r2SCAN+D3(BJ)-ATM gives Ti2Au2AlTl (P-4m2) a ΔH_mix relative to TiAuAl (F-43m) and TiAuTl (F-43m) of -5.352 meV/atom.